Computed values

## Hf6PtSn in Pm-3, neutral Sn-on-Pt antisite, 32-atom cell, from the pure elements
DFT (PBEsol) results
defect formation enthalpy ΔHf: 0.48 eV

## Ti2IrCo2PtAl2 in P-4m2, neutral Ir vacancy, 32-atom cell, from the pure elements
MACE-MPA-0 (machine-learned potential) results
remark: doubtful: it relaxed to a cell whose proportions differ from the given one's by over 8%
defect formation enthalpy ΔHf: 2.50 eV